{"compound": "trigonal ScInYN3", "space_group": "P-3m1", "system": "C at the N position (CN) (next to 6 In), 5.56% C", "method": "HSE06 hybrid DFT", "remark": "doubtful: a missing or small moment may come from starting with too little spin, or none", "theoretical largest spacing between adjacent energy levels near the Fermi level [eV]": 1.174, "theoretical occupied-unoccupied gap [eV]": 0.000, "total magnetization of the cell [Bohr magnetons]": 0.000, "maximum site-projected spin moment [Bohr magnetons]": 0.000}
{"compound": "trigonal Sn5SiGe6", "space_group": "P31m", "system": "neutral missing Ge atom (VGe) (site 3 of 3), 36-atom cell, from the pure elements", "method": "r2SCAN meta-GGA", "remark": "doubtful: it includes the strain energy of another functional's geometry", "defect formation energy [eV]": 2.39}
{"compound": "AlIr", "space_group": "R-3m", "system": "(11-20) surface, 4.2 Å film", "method": "r2SCAN meta-GGA", "work function Φ [eV]": 4.35}
{"compound": "cubic VZn3", "space_group": "Pm-3m", "system": "Ga at the Zn position (Ga_Zn), 1 in 24", "method": "r2SCAN+SOC", "D(E) averaged from about 0.4 eV below to about 0.4 eV above EF [states/eV per atom]": 0.452}
{"compound": "rhombohedral CuInSSe(11-20)", "space_group": "R3m", "system": "6.0 Å film", "method": "DFT (PBE)", "surface formation energy [J m-2]": 0.30}
{"compound": "orthorhombic GaAl2N3", "space_group": "Cmc2_1", "method": "r2SCAN meta-GGA", "V/N [Å³ per atom]": 10.7}
{"compound": "α-stannous oxide", "space_group": "P4/nmm", "system": "2D form, 2 layers", "method": "rev-vdW-DF2", "cleaving energy [J m-2]": 0.42}
{"compound": "Zr2Sn3S5Se5", "space_group": "P3m1", "method": "r2SCAN+rVV10", "theoretical band gap Eg [eV]": 0.68}
{"compound": "trigonal W2Ta(10-10)", "space_group": "P-3m1", "system": "11.8 Å film", "method": "DFT (PBEsol)", "work function Φ [eV]": 4.30}
{"compound": "Al5Ga3As4Sb4", "space_group": "Pm", "method": "PET-MAD-S 1.6 (machine-learned potential)", "longitudinal sound speed in the polycrystalline material [km/s]": 4.762, "S-wave velocity of the polycrystalline material [km/s]": 2.712, "Debye temperature derived from elastic moduli [K]": 302.7}
{"compound": "triclinic Si6ON7", "space_group": "P1", "system": "middle pair", "method": "HSE06@PBE", "theoretical largest spacing between adjacent energy levels near the Fermi level [eV]": 2.756, "theoretical occupied-unoccupied gap [eV]": 2.756}
{"compound": "tetragonal NbRu2Al", "space_group": "P4/mmm", "system": "Ga at the Al position (GaAl), 25% Ga", "method": "RPBE", "D(E) averaged from about 0.4 eV below to about 0.4 eV above EF [states/eV per atom]": 0.335}
{"compound": "monoclinic In2AlGaP4", "space_group": "Cm", "measured": "Al0.25Ga0.25In0.5P (alloy, F-43m): band gap = 2.25 eV (disordered alloy, at direct-indirect crossover composition)", "method": "PBE0@PBE", "theoretical band gap Eg [eV]": 2.65}
{"compound": "HfZr2Ni3Al3", "space_group": "Amm2", "system": "(010) surface, 11.8 Å film", "method": "DFT (PBEsol)", "nearest-neighbor distance averaged over all atoms [Å]": 2.524, "height difference between the highest and lowest nuclei in the film [Å]": 10.45, "minimum distance between any two atoms [Å]": 2.430}
{"compound": "orthorhombic ordered Ba0.5Ca0.5Ga4", "space_group": "Cmmm", "method": "MACE-MPA-0 (machine-learned potential)", "V/N [Å³ per atom]": 22.2}
{"compound": "orthorhombic InAlPAs", "space_group": "Pmm2", "system": "neutral missing Al atom (VAl), 32-atom cell", "method": "PW91", "remark": "doubtful: the moment doesn't fit the electron count, so bands are partly filled on this k-mesh", "total magnetization of the cell [Bohr magnetons]": 1.736, "maximum site-projected spin moment [Bohr magnetons]": 0.251}